DFT results

Compound  Symmetry  System  Method  Remark  Result
amorphous In-Ga-Zn oxide (In:Ga:Zn = 1:3:6)  -  O atom (bonded to 3 Ga; 2.83 Å from the defect) at an O vacancy holding one H (charge -1; as H on metal; the missing O was bonded to 1 Ga and 3 Zn; nearest metals Ga at 1.7 Å, Zn at 2.0 Å, Zn at 2.7 Å, Zn at 3.1 Å and Zn at 3.2 Å)  DFT-r2SCAN  not checked against measurements; a learned potential made the glass; it may ionize in a larger cell; metals trap two of the electrons, and in HSE06 such forms are almost never as stable as charge +1; without the cell's charged background, about 0.2 eV higher per unit of positive charge; with the core hole its sign may differ  initial-state O 1s binding-energy shift (relative to its element's mean in the defect-free film) 0.69 eV; initial-state O 1s binding-energy shift (relative to the same atom without the defect) -0.07 eV
prereaction complex for the ligand exchange Rh(CH2CHCH2)3(g) + AlCl3(g) → Rh(CH2CHCH2)2Cl(g) + Al(CH2CHCH2)Cl2(g)  -  singlet  PBE0-D3(BJ)//ωB97X-D3(BJ)  not checked against measurements  enthalpy at 298 K relative to the separated reactants -82.6 kJ/mol
unsupported (010) nanosheet comprising 6 cationic layers of orthorhombic Pca21-Hf0.5Zr0.5O2  -  polar axis c, Hf and Zr in alternate planes, 1×2 cell, bare  r2SCAN+rVV10  not checked against measurements; it may have no barrier to the lower form; only metastable  mean cation Bader charge in cation layer 1 (counted from the surface, mean of both faces) 2.58 e; mean cation Bader charge in cation layer 2 (counted from the surface, mean of both faces) 2.66 e; mean cation Bader charge in cation layer 3 (counted from the surface, mean of both faces) 2.67 e
the gas-phase dissociation GeH2(OH)2⁺ → GeH2(OH)⁺ + OH  -  -  ωB97M-V//ωB97X-D3(BJ)  not checked against measurements  dissociation energy at 0 K 1.32 eV
interstitial O in amorphous InGaZnO4 of low density (5.53 g/cm³)  -  at a site where it rests at charge 0 as a peroxide ion, with O bonded to Zn at 1.98 Å, In at 2.17 Å, and O bonded to Ga at 1.99 Å, Zn at 2.05 Å, In at 2.57 Å  DFT-r2SCAN  a learned potential made the glass; not checked against measurements, and a related check on crystals missed; a single hole may be bound too weakly; one site in one model  transition level below conduction band (0/-1) 0.72 eV; transition level below conduction band (-1/-2) 0.71 eV; transition level above valence band (0/-1) 0.80 eV; transition level above valence band (-1/-2) 0.81 eV
dissociation of adsorbed CH3C(CH2)(CH3)N into CH3C(CH2)CH3* and N* on Si-terminated Mo3Si(110)  -  -  r2SCAN+rVV10//rev-vdW-DF2  the same calculation in rev-vdW-DF2 missed its lab check  activation barrier from the adsorbed reactant 1.17 eV
CoSi2  Fm-3m  free-standing 0.87 nm diameter [110] nanowire, 18 atoms per repeat, as Co6Si12  DFT-r2SCAN  not checked against measurements  excess energy over the bulk crystal (0 K) 0.809 eV/atom; excess energy per nominal surface area (0 K) 2.26 J/m²
gaseous COS  -  name: carbonyl sulfide  ωB97M-V//ωB97X-D3(BJ)  not checked against measurements; the ion is at best metastable  adiabatic electron affinity -0.03 eV; anion vertical detachment energy 1.45 eV
TiN(111) covered by a complete O layer continuing the N sublattice, with H on one third of the O atoms  -  inhibitor layer of trimethoxy(propyl)silane (bound by Si(nPr)(OMe)3 + H* → SiC5H13O2* + CH4O), 1.62 nm² cell  optB88-vdW//r2SCAN+rVV10  r2SCAN+rVV10 missed its lab check on layers' densities and losses  saturation coverage (until sites run out or further molecules gain over 0.5 eV less than the first) 1.8 molecules per nm²
amorphous In-Ga-Zn oxide (In:Ga:Zn = 4:2:3)  -  O atom (bonded to 1 In, 2 Ga and 1 Zn; to 1 In, 1 Ga and 1 Zn without the defect; 2.51 Å from the defect) at interstitial H (charge -1; as a hydroxyl; nearest metals Zn at 2.5 Å, In at 2.7 Å, In at 2.7 Å, In at 2.9 Å and Ga at 3.1 Å)  DFT-r2SCAN  such values missed their lab check; a learned potential made the glass; it may ionize in a larger cell; metals trap two of the electrons, and in HSE06 such forms are almost never as stable as charge +1  quadrupole coupling C_Q of ¹⁷O 2.10 MHz; field-gradient asymmetry η 0.69
amorphous HfO2 surface with an OH density of 6.7 nm⁻²  -  reaction O-H* + Hf(NEtMe)4 → O-Hf(NEtMe)3* + HNEtMe (Hf(NEtMe)4 = tetrakis(ethylmethylamido)hafnium) at a full inhibitor layer of acetic acid (bound by AcOH + OH* → C2H3O2* + H2O; 6.7 per nm²), less one molecule per cell,, 1.19 nm² cell  HSE06-D3(BJ)//r2SCAN+rVV10  not checked against measurements; a surface atom is drawn up, over an unknown barrier; one patch of a glass that a learned potential made  reaction energy (from the separated reactants to the adsorbed products) -0.49 eV
amorphous In2O3  -  O atom (bonded to 4 In; 2.68 Å from the defect) at an O vacancy holding two H (charge 0; as two H on metals; the missing O was bonded to 4 In; nearest metals In at 2.0 Å, In at 2.2 Å, In at 2.3 Å, In at 2.6 Å and In at 3.7 Å)  DFT-r2SCAN  such values missed their lab check; a learned potential made the glass  quadrupole coupling C_Q of ¹⁷O 3.20 MHz; field-gradient asymmetry η 0.24
pair of neutral Li and Ir atoms in vacuum  -  lowest electronic state found, head-on collision, by centre-of-mass energy  scalar-relativistic ωB97M-V  not checked against measurements; lacks spin-orbit coupling, which matters here  distance of closest approach (at 1 eV) 1.564 Å; distance of closest approach (at 3 eV) 1.426 Å; distance of closest approach (at 10 eV) 1.197 Å; distance of closest approach (at 30 eV) 0.971 Å; distance of closest approach (at 100 eV) 0.736 Å
initially bare monoclinic ZrO2(-111), after adsorbing 0.8 HF per nm²  -  1.33 nm² cell  HSE06//r2SCAN+rVV10  -  highest occupied level of the slab (relative to vacuum) -7.45 eV; lowest unoccupied level of the slab (relative to vacuum) -2.26 eV
gas-phase dissociative electron attachment e⁻ + InMe2(NiPr2) → InMe(NiPr2) + CH3⁻  -  -  PBE0-D3(BJ)//ωB97X-D3(BJ)  not checked against measurements  thermochemical threshold energy at 0 K 2.69 eV
skutterudite LaPt4Ge12  -  r2SCAN structure  HSE06 + Boltzmann transport with a constant mean free path  the same calculation in r2SCAN missed its lab check  apparent carrier density from the size of the mean Hall coefficient at 295 K 2.57 ×10²² cm⁻³; Hall mobility at 295 K per nm of mean free path 1.43 cm²/(V s)